Computed values

Within transition-state theory on ωB97M-V//r²SCAN+rVV10, the reaction OH* + phenol → OPh* + H2O on methylated amorphous SiO₂ with 2.8 Si-CH₃/nm² and 1.4 OH/nm² (model of SiOCH) (1.45 nm² supercell, gas pressure 10 Pa) (remark: r2SCAN+rVV10 missed its lab check on sticking probabilities; one patch of a glass that a learned potential made; the slab may have a lower form; with estimated vibrations) is found to have an Arrhenius parameter Ea for the rate constant from the adsorbed state at 250 °C of 1.42 eV, a log10(k/s⁻¹) from the adsorbed state at 250 °C of -1.8, a log10 of the reverse rate constant in s⁻¹ at 250 °C of 0.9 and a log10 of the reaction probability per surface collision at 250 °C of -11.9.

Within transition-state theory on HSE06-D3(BJ)//r²SCAN+rVV10, the reaction N-H* + Ru(EtCp)2 → N-Ru(EtCp)* + EtCpH (Ru(EtCp)2 = bis(ethylcyclopentadienyl)ruthenium) at a full inhibitor layer of benzoic acid (bound by PhCOOH + NH2* → C7H5O2* + NH3; 4.3 per nm²), less one molecule per cell, on a-Si₃N₄ with 4.3 NH₂/nm² and 4.3 NH/nm² (1.16 nm² supercell, gas pressure 10 Pa) (remark: not checked against measurements; from a constrained structure, not a true saddle; its edge-sharing tetrahedra may be unusually reactive; one patch of a glass that a learned potential made; the slab has a lower form; with estimated vibrations) is found to have an Arrhenius parameter Ea for the rate constant from the adsorbed state at 250 °C of 5.59 eV, a log10(k/s⁻¹) from the adsorbed state at 250 °C of -40.9 and a log10 of the reaction probability per surface collision at 250 °C of -52.2.